Computed values

PW91 gives a (11-20)-oriented In2AlP2As surface (space group P3m1) (film thickness 10.4 Å) a VBM depth below vacuum of 5.22 eV.
PBEsol+D3(BJ) predicts that a (10-10)-oriented wurtzite aluminum nitride surface (film thickness 5.4 Å) has a VBM depth below vacuum of 5.76 eV. Measurements on AlN (P63mc) find an ionisation energy of 9.5 eV (air-exposed epitaxial film, unchanged after sputter and anneal, synchrotron ARUPS).
r2SCAN+rVV10 gives a (001)-oriented diamond-cubic germanium surface (space group Fd-3m) (slab thickness 8.5 Å, H-passivated) a VBM depth below vacuum of 4.97 eV.
vdW-DF-cx gives the (001) surface of rock-salt NaCl (space group Fm-3m) (8.4 Å film) a VBM depth below vacuum of 6.44 eV. Measurements on NaCl (Fm-3m) find an ionisation energy of 8.54 eV (photoelectric threshold).
LDA gives a (11-20)-oriented InGaSbAs surface (space group P3m1) (film thickness 6.4 Å) a VBM depth below vacuum of 5.10 eV.
HSE06 gives a (100)-oriented InAl2SbAs2 surface (space group Imm2) (film thickness 4.2 Å) a VBM depth below vacuum of 5.59 eV.
PBE gives the (010) surface of CdHgZnS3 (space group Cm) (4.1 Å film) a VBM depth below vacuum of 5.90 eV.
HSE06@PBE gives a thin (110)-oriented layer of HgTe (mercury telluride) (thickness t ≈ 14 Å) a VBM depth below vacuum of 5.29 eV.
PBE predicts that a (100)-oriented TiPtSi2 surface (space group Pmn21) (film thickness 3.6 Å) has a VBM depth below vacuum of 3.86 eV.
PBE gives a 2D sheet of Al4TeSeS2 (remark: doubtful) a VBM depth below vacuum of 5.40 eV.
HSE06@PBE gives a thin (100)-oriented layer of GaAl2As3 (film thickness ~10 Å, {110}-oriented with respect to the parent cubic axes, Sb in place of the outermost As) a VBM depth below vacuum of 5.01 eV.
WC gives the (100) facet of ZrO2 (zirconia) (space group P42/nmc) (film thickness 5.4 Å) a VBM depth below vacuum of 4.86 eV.